Computed values

Q: What does DFT (PBEsol) give for a Pd6SnTe2(10-10) slab in P-62m, #189 (6.4 Å film)?
A: The work function is 4.60 eV.

Task: estimate the HSEsol result for a CaCo2Si2(100) slab in I4/mmm, #139 (5.8 Å film).
Answer: work function 4.05 eV

Q: What does hybrid DFT (HSE06) give for the (100) surface of Hf3NiGe2 in Pnma (10.6 Å film)?
A: The work function is 4.27 eV.

Task: estimate the hybrid DFT (HSE06) result for the (110) surface of V4MoIr5 in P4/mmm (3.9 Å film).
Answer: work function 4.70 eV

Task: estimate the r2SCAN+SOC result for a Fe4ZnGa(110) slab in C2/m, #12 (7.0 Å film).
Answer: work function 4.65 eV

Task: estimate the BEEF-vdW result for a Mo2Ge3(100) slab in C2/m, #12 (11.1 Å film).
Answer: work function 4.96 eV

Q: What does DFT (r2SCAN) give for a Nb2CrMn(110) slab in Fm-3m, #225 (10.8 Å film)?
A: The work function is 4.46 eV.

Task: estimate the vdW-DF-cx result for a Zr2Ni2Au(101) slab in P4/mbm, #127 (10.4 Å film).
Answer: work function 3.18 eV

Task: estimate the vdW-DF-cx result for a full-Heusler TiMn2Ge(110) slab (8.2 Å film) (remark: doubtful).
Answer: work function 4.22 eV

Task: estimate the DFT (r2SCAN) result for a (001)-oriented slab of BaAuGa2 (about 14 Å thick (on the ordered crystal's own axes), with Al for the outermost Ga).
Answer: work function 3.53 eV

Q: What does DFT (PBEsol) give for a (110) film of HfPtPb (about 11 Å thick, with Si for the outermost Pb)?
A: The work function is 4.09 eV.

Task: estimate the DFT-LDA result for a Zr2MoGe6(001) slab in C222, #21 (20.6 Å film).
Answer: work function 3.82 eV

Task: estimate the DFT (r2SCAN) result for the (11-20) surface of AgInSe2 in R-3m (5.9 Å film).
Answer: work function 4.68 eV

Task: estimate the DFT (r2SCAN) result for a NiAgCu2Al6(010) slab in Cm, #8 (6.2 Å film).
Answer: work function 4.66 eV

Task: estimate the DFT (r2SCAN) result for a L12 TaRh3(111) slab in Pm-3m, #221 (11.1 Å film).
Answer: work function 4.96 eV

Q: What does DFT-LDA give for a freestanding sheet of Ta3Mo3S5NSe6 (close pair) (remark: doubtful)?
A: The work function is 6.08 eV.

Task: estimate the hybrid DFT (HSE06) result for a Sr3Ga4(100) slab in Immm, #71 (8.6 Å film).
Answer: work function 2.98 eV

Task: estimate the SOGGA result for an InSnSb(11-20) slab in P63mc, #186 (8.5 Å film).
Answer: work function 4.05 eV

Q: What does DFT-LDA give for the (101) surface of Ru2Co3Al5 in P4/mmm (11.3 Å film)?
A: The work function is 4.21 eV.

Q: What does DFT (PBEsol) give for a MgY2Cu2(100) slab in P4/mbm, #127 (3.8 Å film)?
A: The work function is 3.09 eV.

Q: What does HSE12s give for the (110) surface of TaNb10 in C2/m (9.6 Å film)?
A: The work function is 3.50 eV.

Task: estimate the DFT (PBEsol) result for an Ag7Cu3(110) slab in P4mm, #99 (4.0 Å film).
Answer: work function 4.48 eV

Q: What does DFT (PBEsol) give for a Co2Pd2Ni3(11-20) slab in R3m, #160 (6.4 Å film)?
A: The work function is 4.65 eV.

Q: What does DFT (r2SCAN) give for a LaRh6In5(010) slab in Cmmm, #65 (6.8 Å film)?
A: The work function is 4.46 eV.